Computed values

- Zr2Ti (I4/mmm): PBEsol (remark: doubtful: it relaxed to a cell whose proportions differ from the given one's by over 8%) density of states within about 0.2 eV of the Fermi level 1.647 states/eV per atom, mean Fermi velocity 2.898 10⁵ m/s, Drude plasma energy (mean over directions) 5.146 eV, Drude plasma energy (in the basal plane) 5.426 eV, Drude plasma energy (along c) 4.534 eV, resistivity times mean free path, ρλ (mean over directions) 7.021 10⁻¹⁶ Ω m²
- Ga6AgLa (P4/mmm): PBEsol density of states within about 0.2 eV of the Fermi level 0.246 states/eV per atom, shear modulus (Hill average) 37.71 GPa, Young's modulus (Hill average) 97.57 GPa, elastic constant C11 115.2 GPa, elastic constant C12 61.59 GPa, elastic constant C13 53.37 GPa
- TiCrNiAl (F-43m): OFR2 density of states within about 0.2 eV of the Fermi level 0.802 states/eV per atom, mean Fermi velocity 1.086 10⁵ m/s, spin polarisation near the Fermi level -46.19 %, largest spin moment on one atom 3.502 μB
- V2Sn (I4/mmm), at 9 GPa: PBEsol density of states within about 0.2 eV of the Fermi level 0.658 states/eV per atom, mean Fermi velocity 3.323 10⁵ m/s
- Mo5Nb (Cmmm): MS-PBEl density of states within about 0.2 eV of the Fermi level 0.515 states/eV per atom
- Si2Ge3C (Imm2), +0.5% biaxial strain in the (001) plane: LDA density of states within about 0.2 eV of the Fermi level 0.042 states/eV per atom
- VNbZr2N4 (P3m1): TPSS (remark: doubtful: the average over energy may be far from the value at the Fermi level itself, and can even change the other way) density of states within about 0.2 eV of the Fermi level 0.405 states/eV per atom
- AlNb2C (R-3m): r2SCAN density of states within about 0.2 eV of the Fermi level 0.561 states/eV per atom, mean Fermi velocity 4.212 10⁵ m/s
- V2TiC2 (R-3m): PBEsol density of states within about 0.2 eV of the Fermi level 0.357 states/eV per atom, shear modulus (Hill average) 141.3 GPa, Young's modulus (Hill average) 354.1 GPa, elastic constant C11 459.6 GPa, elastic constant C12 119.9 GPa, elastic constant C13 130.9 GPa
- ZrCuAl2 (P4/mmm): OFR2 density of states within about 0.2 eV of the Fermi level 0.390 states/eV per atom, mean Fermi velocity 5.514 10⁵ m/s
- Zr2SrKO6 (P4/mmm): optB88-vdW+U density of states within about 0.2 eV of the Fermi level 0.573 states/eV per atom
- HfP2 (P6/mmm): LDA density of states within about 0.2 eV of the Fermi level 0.663 states/eV per atom, mean Fermi velocity 7.072 10⁵ m/s
- Nb2S3Se (Pm): HSE06+D3(BJ) density of states within about 0.2 eV of the Fermi level 0.446 states/eV per atom
- LaPdMnGe2 (I-4m2): HSE06 density of states within about 0.2 eV of the Fermi level 0.241 states/eV per atom, spin polarisation near the Fermi level 13.08 %, shear modulus (Hill average) 56.68 GPa, Young's modulus (Hill average) 142.2 GPa, elastic constant C11 169.9 GPa, elastic constant C12 54.40 GPa
- Al4RhLaSi2 (P4/mmm), on the lattice of SrRhAl4Si2: r2SCAN density of states within about 0.2 eV of the Fermi level 0.286 states/eV per atom
- OsLaSi3 (I4mm), -2% biaxial strain in the (001) plane: SCAN density of states within about 0.2 eV of the Fermi level 0.348 states/eV per atom, energy relative to the unstrained cell 10.82 meV/atom, mean in-plane stress, positive in tension -4.943 GPa
- SnAlTa6 (Pm-3), on the lattice of Ta6AlGe: r2SCAN density of states within about 0.2 eV of the Fermi level 1.213 states/eV per atom
- InGaTa4C2 (P-6m2), on the lattice of Ta4GaAlC2: HSE06 density of states within about 0.2 eV of the Fermi level 0.303 states/eV per atom
- Cu3Zr3SiGe2 (P-62m): r2SCAN density of states within about 0.2 eV of the Fermi level 0.519 states/eV per atom
- Sn2NiRhCa (I-4m2): HSE06 density of states within about 0.2 eV of the Fermi level 0.523 states/eV per atom, elastic constant C11 93.65 GPa, elastic constant C12 38.64 GPa, elastic constant C13 90.76 GPa, elastic constant C33 115.2 GPa, elastic constant C44 17.27 GPa
- PtNb2 (I4/mcm), at 9 GPa: LDA density of states within about 0.2 eV of the Fermi level 0.953 states/eV per atom
- NiRu2Nb (P4/mmm): AM05 density of states within about 0.2 eV of the Fermi level 0.846 states/eV per atom, mean Fermi velocity 4.238 10⁵ m/s
- PtTe (R-3m), +2.4% uniaxial strain along [1-100]: N12-SX density of states within about 0.2 eV of the Fermi level 0.375 states/eV per atom, mean Fermi velocity 9.457 10⁵ m/s
- Fe3CoNi2 (Pmmm): AM05 density of states within about 0.2 eV of the Fermi level 0.935 states/eV per atom, spin polarisation near the Fermi level -41.38 %, largest spin moment on one atom 2.539 μB